Simulation summary

DFT-r2SCAN run on B substituting for Si at the Σ9 (221)[1-10] symmetric tilt grain boundary in diamond-cubic Si, substituting for Si 3.9 Å from the boundary plane, charge -1, one solute atom per 1.33 nm² (remark: not checked against measurements; no finite-size charge correction) finished: segregation energy relative to a substitutional site in bulk Si (negative = favorable segregation) = 0.02 eV
RPBE//r2SCAN+rVV10 run on bare cubic TaN(100), distorted, etch step CH3F(g) → CH3 (on 1 Ta) + F (on 1 Ta) (CH3F breaking its C-F bond), 1.54 nm² cell (remark: not checked against measurements; its electronic state is in doubt; the ideal slab's distortion is peculiar to this cell) finished: intrinsic barrier from the adsorbed state = 0.44 eV, transition-state energy vs. reactants at infinite separation = 0.84 eV, reverse barrier = 3.16 eV, overall energy barrier (largest energy rise from any state to any later state) = 0.84 eV
DFT-r2SCAN run on amorphous In-Ga oxide (In:Ga = 2:1), O atom (bonded to 2 In and 1 Ga; 3.49 Å from the defect) at an O vacancy with one H 2.6 Å away (charge -1; as H on metal; the missing O was bonded to 2 In and 1 Ga; the metals nearest to the vacant site are In at 1.4 Å, In at 1.9 Å, Ga at 2.2 Å, In at 3.4 Å and In at 3.4 Å) (remark: such values missed their lab check; a learned potential made the glass; metals trap two of the electrons, and in HSE06 such forms are almost never as stable as charge +1) finished: ¹⁷O quadrupole coupling C_Q (eQV_zz/h) = 5.87 MHz, ηQ = 0.31
DFT-r2SCAN run on 2H-tungsten(IV) selenide, O–Cl defect pair (OSe–ClSe), 2H polytype, at the measured lattice, charge 0, Cs symmetry, local vibrational mode: the highest of 4, mainly a stretch of W-O finished: mode kinetic energy fraction on the defect O = 0.95, kinetic energy fraction of the mode localized on a W neighbor at 2.03 Å from the defect O = 0.04, polar angle θ of the displacement relative to c (defect O) = 73 deg
RPBE on rescaled r2SCAN geometries run on orthorhombic TiSi₂ (titanium disilicide) (space group Cmcm, no. 63), free-standing 1.82 nm thick (110) film, 32 atomic layers, both faces Si-terminated and cut 0.40 Å above the next Si layer (remark: not checked against measurements) finished: excess energy with respect to bulk at 0 K with diamond-cubic silicon as the reference for surplus atoms = 0.152 eV per atom, surface energy per nominal area at 0 K (excess atoms referenced to diamond-cubic Si) = 1.54 J/m^2
r2SCAN+rVV10 run on GaAs(110) surface with each top-layer Ga capped by one OH and each top-layer As by one H, band of the Mo-Cl stretch of Cl bonded to Mo (mixed with the skeletal bend at Mo bonded to Cl and three O; one mode per cell) at the reacting site after the step O-H* + MoO2Cl2 → O-MoO2Cl* + HCl, 1.4 nm² cell (remark: not checked against measurements; the product may have lower forms) finished: integrated IR absorption intensity per cell, polarised along the surface normal = 34 km/mol
HSE06 on r2SCAN geometries run on indium gallium oxide (amorphous, 1 In per 5 Ga), Ga atom (bonded to 4 O at 1.81 to 1.89 Å) (the higher in coupling of 2 such), defect-free, quenched sample 4 (remark: such values missed their lab check; a learned potential made the glass) finished: C_Q(⁷¹Ga) = 19.0 MHz
rev-vdW-DF2//r2SCAN+rVV10 run on cobalt (0001) surface, bare before adsorption, with 6.3 × 10¹⁴ H atoms/cm² adsorbed, 0.63 nm² cell (remark: r2SCAN+rVV10 missed its lab check on level shifts) finished: work function (WF) = 5.21 eV, ΔWF vs. unmodified surface = -0.03 eV
HSE06-D3(BJ)//r2SCAN+rVV10 run on bare TiO₂ anatase (001), etch step HF(g) → F (on 1 Ti) + H (on 1 O), with the surface's Ti-O parted (HF splitting its H-F bond, starting over Ti and O), 1.28 nm² cell (remark: not checked against measurements; the surface is metastable, as it has a lower form) finished: reaction energy from the separated reactants to the product = -2.69 eV
r2SCAN+rVV10 run on alpha-cristobalite SiO₂ (101) surface carrying 4.9 × 10¹⁴ single silanols/cm², band of the torsion of OH bonded to Hf (mixed with the motion of the slab's own bonds; one mode per cell) at the reacting site after the step O-Hf(C5H5)2Cl* + H2O → O-Hf(C5H5)2(OH)* + HCl (earlier: HfCp2Cl2 binds at O-H and loses Cl as HCl), 1.6 nm² cell (remark: the product may have lower forms; less sure, as it couples to atoms that were held) finished: relative contribution of the named vibration to the band = 55 %
CCSD(T)//ωB97X-D3(BJ) run on gas-phase dissociative electron attachment e⁻ + InMe2(SiCl3) → InMe(SiCl3)⁻ + CH3 (remark: not checked against measurements) finished: 0 K thermochemical limit for the reaction = 0.18 eV
rev-vdW-DF2//r2SCAN+rVV10 run on otherwise H-terminated AlN(0001)-(2×2) with N adatoms, reaction C2H5* + H* → C2H6(g) (recombinative desorption) at an adatom and the nearest rest atom (N-C2H5 and Al-H), 1.00 nm² cell (remark: not checked against measurements) finished: overall reaction energy, products separated = 1.84 eV, reaction energy to the adsorbed products, before desorption = 1.47 eV, E_des of the gaseous product = 0.38 eV
G0W0@r2SCAN + r2SCAN relaxation energies run on BN (space group F-43m), interstitial Si (remark: a lower state may be missing; the guest may have taken a host atom's site; not converged with the cell's size; the host's gap may be too narrow; not checked against measurements) finished: trap level Et − Ev (1−/0) = 5.89 eV
r2SCAN+rVV10 on rescaled r2SCAN geometries run on Ti5Si3 (space group P63/mcm), interstitial H, most stable site, H next to 6 Ti, H taken from H2 gas (remark: not checked against measurements) finished: energy of solution ΔE_sol (ZPE not included) = -0.67 eV, ZPE-corrected solution energy (ZPE from r2SCAN) = -0.68 eV
r2SCAN on HSE06 geometries run on m-zirconium(IV) oxide, vacancy–Ge defect pair (VO–GeZr), charge +1, spin 1/2, on the O site with 3 Zr at a mean 2.09 Å, about C1 symmetry, nucleus: O with 1 Ge at 1.82 Å and 2 Zr at 2.07 to 2.18 Å, 1.82 Å from the atom with the most spin (remark: this charge is never the stable one) finished: ¹⁷O quadrupolar coupling constant CQ = -3.69 MHz, ∫(ρ↑ − ρ↓) dV over the atom's Voronoi cell = 0.074 electrons
DD-PBE0 on HSE06 geometries run on cubic Y2O3 (space group Ia-3), Hf on Y's site next to N on O's site, charge +1, spin 1/2, on the Y site with 6 O at a mean 2.28 Å, about C1 symmetry, nucleus: Y with 5 O at 2.24 to 2.33 Å and 1 N at 2.40 Å, 2.4 Å from the atom with the most spin (remark: the isotropic part lacks core polarization) finished: A_iso(⁸⁹Y) = 5.80 MHz, ⁸⁹Y uniaxial hyperfine constant (A∥ − a_iso)/2 = -0.34 MHz
harmonic transition-state theory on optB88-vdW//rev-vdW-DF2 run on the reaction Al(C2H5)(Cp)* → Al(C2H5)* + (Cp)* on Al/Co-terminated CoAl(110) (remark: the same calculation in rev-vdW-DF2 missed its lab check on barriers; an adsorbate's ring lies on the surface, and has nearly left its metal) finished: log10 of the rate constant of the forward reaction in s⁻¹ at 200 °C = 9.2, log10 of the rate constant of the forward reaction in s⁻¹ at 300 °C = 10.0, log10 of the rate constant of the forward reaction in s⁻¹ at 400 °C = 10.5
r2SCAN on r2SCAN+rVV10 geometries run on 2H-MoTe2 (P63/mmc) with S on 1% of the Te sites (2.6×10²⁰ cm⁻³), bulk layered crystal, periodic array of neutral dopants, at the undoped r2SCAN+rVV10 lattice, no spin-orbit coupling (remark: not checked against measurements) finished: number of mobile carriers per dopant in the bands of the host = 0.00
DFT-r2SCAN run on cubic HfC (hafnium(IV) carbide) (space group Fm-3m, no. 225), dissolved Mn, rich limits set by the pure elements or spontaneous vacancies, ignoring other compounds (remark: not checked against measurements) finished: equilibrium activation energy for diffusion by the interstitial mechanism, relative to its most stable site (Hf-rich limit) = 5.11 eV, equilibrium activation energy for diffusion by the interstitial mechanism, relative to its most stable site (C-rich limit) = 6.55 eV
r2SCAN+rVV10 run on one Br atom on free-standing monolayer 1H-WS2 with two S vacancies, one in each face and as close as they can be, at the transition state for passing through (remark: bonds of the sheet break open; new bonds form within the sheet; an electronic state is unsure) finished: total spin moment Ms = 1 μ_B
DFT-HSE06 run on cubic C (carbon) (space group Fd-3m, no. 227), vacancy–Ge defect pair (VC–GeC), charge +1, spin 1/2, about C2h symmetry, nucleus: C with 4 C at 1.54 to 1.56 Å, 2.46 Å from the atom with the most spin, mean of 2 alike finished: ¹³C isotropic hyperfine parameter a_iso = 9.73 MHz, dipolar ¹³C hyperfine coupling constant T (A∥ = a_iso + 2T) = 2.37 MHz, ∫(ρ↑ − ρ↓) dV over the atom's Voronoi cell = 0.016 electrons, spin-up minus spin-down s occupation in the atom's PAW sphere = 0.002 electrons, atomic p spin population ρp (PAW sphere) = 0.012 electrons
LC-ωPBE-D3(BJ)/SMD//B3LYP-D4 run on oxidation of the Si-Si bond of cluster-model silicon, SiH₃-SiH₃, by H₂SO₅ in water, 3 further explicit waters, etchant at 1 mol/L, its parts already together, one-step oxidation (remark: this method missed its lab check; the change with temperature is unreliable) finished: base-10 logarithm of the per-bond Eyring rate in s⁻¹ at 80 °C and a pre-associated etchant concentration of 1 mol L⁻¹ = -10.6, base-10 logarithm of the per-bond Eyring rate in s⁻¹ at 130 °C and a pre-associated etchant concentration of 1 mol L⁻¹ = -8.7
DFT-r2SCAN run on zinc-blende InP (space group F-43m), interstitial H next to interstitial H, charge 0, D2d symmetry, local vibrational mode: the highest of 3, mainly a stretch of H-H finished: ω_harm = 4164 cm-1, harmonic vibrational frequency (64-site supercell, single k-point) = 4183 cm-1, wavenumber ν̃ in the harmonic approximation for ²H on both H sites of the defect = 2945 cm-1
DFT-r2SCAN run on gallium zinc oxide (amorphous, 1 Ga per 2 Zn), Ga atom (bonded to 4 O; 3.72 Å from the defect) at an O vacancy with one H 2.1 Å away (charge +1; as H on metal; the missing O was bonded to 3 Ga; the metals nearest to the vacant site are Ga at 1.9 Å, Ga at 2.2 Å, Ga at 2.4 Å, Zn at 2.6 Å and Zn at 2.7 Å) (remark: not checked against measurements; a learned potential made the glass; without the cell's charged background, about 0.2 eV higher per unit of positive charge; with the core hole its sign may differ) finished: Ga 1s XPS binding energy shift (initial-state approximation) referenced to the mean of all Ga sites in the defect-free film = 0.07 eV, initial-state Ga 1s core-level shift (CLS) from the same atom's binding energy in the pristine structure = 0.02 eV
G0W0@ωB97X-D3(BJ)//ωB97X-D3(BJ) run on gaseous FeF2(CO)4, name: tetracarbonyldifluoroiron (remark: not checked against measurements; a ground state's spin is unsure) finished: EB of occupied level 7 (numbered from the HOMO, degenerate levels grouped) = 12.5 eV, EB of occupied level 8 (numbered from the HOMO, degenerate levels grouped) = 12.9 eV, EB of occupied level 9 (numbered from the HOMO, degenerate levels grouped) = 13.0 eV, EB of occupied level 10 (numbered from the HOMO, degenerate levels grouped) = 16.0 eV, EB of occupied level 11 (numbered from the HOMO, degenerate levels grouped) = 16.2 eV, EB of occupied level 12 (numbered from the HOMO, degenerate levels grouped) = 17.5 eV
DFT-r2SCAN run on amorphous Ga-Zn oxide (Ga:Zn = 5:1), O atom (bonded to 3 Ga; 3.53 Å from the defect) at interstitial H (charge -1; as H on metal; nearest metals Ga at 1.6 Å, Ga at 1.6 Å, Ga at 2.9 Å, Ga at 3.0 Å and Ga at 3.3 Å) (remark: such values missed their lab check; a learned potential made the glass; usually not the lowest form at this charge) finished: ¹⁷O quadrupole coupling C_Q (eQV_zz/h) = 4.88 MHz, ηQ = 0.72
r2SCAN with HSE06 band edges run on α-gallium sesquioxide (space group R-3c, no. 167), Be replacing Ga (BeGa) (remark: may be too deep; the host's gap may be too narrow; the carriers probably lie mostly on the host's atoms; this method missed its lab check) finished: trap level Et − Ev (1+/2+) = 0.91 eV, trap depth Ec − Et (1+/2+) = 3.73 eV, trap level Et − Ev (1−/1+) = 1.17 eV, trap depth Ec − Et (1−/1+) = 3.47 eV
PW6B95-D3(BJ)//ωB97X-D3(BJ) run on product adduct in the gas-phase ligand-exchange reaction of SiCl₃CH₂CH₃ with Zn(C₂H₅)₂ to give SiCl₂(CH₂CH₃)₂ and Zn(C₂H₅)Cl, singlet (remark: not checked against measurements) finished: H_rel (298 K, separated reactants as zero) = -115.6 kJ mol⁻¹
DFT-r2SCAN run on cubic NiSi₂ (nickel disilicide) (space group Fm-3m, no. 225), O trapped at a vacancy of Si, O next to 1 Si and 2 Ni finished: q_Bader(O) = -1.39 e, V_Bader(O) = 11.9 Å³
rev-vdW-DF2 run on conversion of adsorbed Ir(CH₂CHCH₂)(CO)₃ and adsorbed oxygen into adsorbed Ir(CH₂CHCH₂)(CO)₂ and adsorbed CO₂ on Ir(211) finished: breaking Ir-C bond distance at the TS = 2.17 angstrom, transition-state C–O distance for the bond being formed = 1.87 angstrom, transition-state imaginary-mode wavenumber with immobile slab atoms, sign dropped = 372 cm-1, net atomic Bader charges summed over the adsorbate in the transition state = -1.09 e, change in forward activation energy on including zero-point energy = -0.02 eV
r2SCAN ΔSCF on r2SCAN+rVV10 geometries run on bare Mo(110) slab, C atom (bonded to 3 H, and to 2 Mo of the surface) of intact adsorbed AlHMe2, coverage 0.89 per nm² (remark: not checked against measurements; partly dissociated, with a bond stretched by over 18%; at best metastable, as a reacted form is lower) finished: core-level C 1s binding-energy shift (relative to C bonded to 3 H and Al in gaseous AlHMe2, after adding the adsorbate-free surface's work function) = -0.96 eV, initial-state part of the C 1s shift (relative to C bonded to 3 H and Al in gaseous AlHMe2, after adding the adsorbate-free surface's work function) = 2.24 eV, final-state (screening) part of the C 1s shift (relative to C bonded to 3 H and Al in gaseous AlHMe2, after adding the adsorbate-free surface's work function) = -3.20 eV
DFT-r2SCAN run on In-Ga-Zn oxide (amorphous, 1:2:1 metal atomic ratio), O atom (bonded to 1 In, 1 Ga and 1 Zn; 3.29 Å from the defect) at an O vacancy holding one H (charge -1; as H on metal; the missing O was bonded to 1 In, 1 Ga and 1 Zn; nearest metals Ga at 1.6 Å, Zn at 1.7 Å, In at 2.5 Å, Zn at 3.2 Å and Ga at 3.2 Å) (remark: such values missed their lab check; a learned potential made the glass; metals trap two of the electrons, and in HSE06 such forms are almost never as stable as charge +1) finished: ¹⁷O quadrupole coupling C_Q (eQV_zz/h) = 5.42 MHz, ηQ = 0.18